tetragonal Co₂PtPd (P4/mmm) was studied in PBEsol, where its volume equals 13 Å³/atom.

hexagonal Cs₂AgAuTe₂ (P6̄m2) (uniaxial [0001] strain of +1%) was studied in r²SCAN50, where its computed band gap equals 2.6 eV.

B2 PdCu (Pm-3m) (-1% biaxial strain in the (111) plane) was studied in HSE06, where its lowest optical phonon at the zone centre (negative if imaginary) equals 203.5 cm⁻¹.

Within MACE-MPA-0 (machine-learned potential), CaLi2As2 (P-3m1) (remark: doubtful: the cell is unstable against strain in DFT) is found to have an elastic constant C11 of 14.08 GPa, an elastic constant C12 of 40.33 GPa, an elastic constant C13 of 31.14 GPa, an elastic constant C33 of 77.04 GPa and an elastic constant C44 of 32.48 GPa.

Within HISS, rhombohedral ordered SnS₀.₂Se₀.₆Te₀.₂ (R3m) (uniaxial [0001] strain of -0.75%) is found to have an energy relative to the unstrained cell of 0.231 meV/atom and a uniaxial stress, positive in tension of -0.182 GPa.

ilmenite nickel titanate (uniaxial [11̄00] strain of +1.5%) was studied in PET-OMat-S (machine-learned potential) (remark: not the ground state), where its lowest optical phonon at the zone centre (negative if imaginary) equals 179.6 cm⁻¹.

SrSiTeO6 (P-6c2) was studied in r²SCAN+D3(BJ)-ATM, where its volume equals 13 Å³/atom.

orthorhombic ordered Ga₀.₂Al₀.₈As (Imm2) was studied in PBEsol, where its lowest optical phonon at the zone centre (negative if imaginary) equals 66.71 cm⁻¹, its mean electronic relative permittivity equals 10.19, its mean lattice thermal conductivity at 300 K equals 37.99 W/(m K), its mean lattice thermal conductivity at 300 K with a single isotope of each element equals 38.23 W/(m K) and its long-wavelength refractive index (mean over directions) equals 3.193.